Simulation summary

otherwise bromine-covered silicon (001)-(2×1) surface, reaction SiH2Cl2(g) → SiHCl2* + H* (dissociative adsorption) at the two atoms of one dimer (bare Si and bare Si), 2.36 nm² slab cell by r2SCAN+rVV10 => zero-point correction to the activation barrier (from the adsorbed state) -0.03 eV, zero-point correction to the transition-state energy (relative to the separated reactants) -0.01 eV, zero-point correction to the adsorption energy before reaction 0.02 eV, zero-point correction to the reaction energy (from the separated reactants to the product) 0.03 eV
tetragonal (P42/nmc) HfO2 co-doped with 6.25 at.% Al and 6.25 at.% Ta (cation basis), -2% biaxial strain relative to the polar phase's (001) plane, lowest-energy orientation for this phase, one Hf28Al2Ta2O64 SQS cell by r2SCAN+rVV10 (remark: the tetragonal cell is distorted, and is tetragonal only on average) => density 10.202 g/cm³, effective polar phonon frequency 287 cm-1
aqueous oxidation of the Si-H bond of SiH(SiH3)2-H (a cluster model of silicon) by H2O2 with HF, 3 more explicit waters, c(etchant) = 1 mol/L, etchant preassembled, oxidation in one step by PBE0-D3(BJ)/SMD//B3LYP-D4 (remark: this method missed its lab check) => Gibbs energy of the reactant complex relative to the separated reactants (25 °C) 26.3 kJ/mol, Gibbs energy of the transition state relative to the separated reactants (Si-O forms, H-O forms, Si-H breaks, O-O breaks and 2 H transfers, 25 °C) 135.3 kJ/mol, Gibbs energy of the product complex relative to the separated reactants (25 °C) -386.5 kJ/mol
AlN in P63mc, cleavage through a sheet of interstitial He in the (10-10) plane, wurtzite structure, 1.62 He per nm² or 1 per 4 primitive cells of the plane, neutral cell, cut between atomic planes 1.79 Å apart, with Al and N outermost on both sides by HSE06 on r2SCAN geometries (remark: not checked against measurements; may depend on the slab's thickness) => change in the relaxed work of separation per He atom (its segregation energy from the crystal to the new surface, negative if it embrittles) -2.14 eV, relative change in the relaxed work of separation (from the pure crystal's) -11.9 %, relaxed work of separation (both faces together) 4.12 J/m²
second intermediate in In–Sb bond cleavage of In(OH)2(H2O)-SbH2 (InSb cluster model) by HCl in water, 3 further explicit waters, etchant at 1 mol/L, its parts already together, a path on which the metal first binds the new group; at this point: with the bond whole and a new group other than water on the metal by B3LYP-D4/C-PCM => In-Sb distance (bond to the leaving group) 3.067 Å, In-Cl distance (new bond) 2.440 Å, angle between the new bond and the bond to the leaving group 93 degrees
gaseous Sn(SiMe3)Cl3, name: trichloro(trimethylsilyl)tin by ωB97M-V without VV10//ωB97X-D3(BJ) => dipole moment 6.00 D
gaseous IrI, name: iridium monoiodide by ωB97M-V//ωB97X-D3(BJ) (remark: a ground state's spin is unsure) => Ir 6s share of the extra electron's orbital in the relaxed anion 50 %, I 5p share of the extra electron's orbital in the relaxed anion 26 %, Ir 5d share of the extra electron's orbital in the relaxed anion 10 %, share of the extra electron's orbital in the relaxed anion that lies outside the free atoms' occupied shells 13 %, root-mean-square radius of the extra electron's orbital in the relaxed anion 2.3 Å
amorphous indium zinc oxide with an atomic In:Zn ratio of 1:2, In atom (with a share of the trapped electrons; neighbours O at 2.10, 2.30 and 2.33 Å; nearest metal Zn at 2.58 Å; 3.13 Å from the defect) at interstitial H (charge -1; as a hydroxyl; nearest metals Zn at 2.3 Å, Zn at 2.4 Å, Zn at 2.5 Å, In at 2.8 Å and Zn at 3.0 Å) by LAK ΔSCF on r2SCAN geometries (remark: not checked against measurements; a learned potential made the glass; metals trap two of the electrons, and in HSE06 such forms are almost never as stable as charge +1; without the cell's charged background, about 0.2 eV higher per unit of positive charge) => core-level In 3d binding-energy shift (relative to its element's mean in the defect-free film) 0.02 eV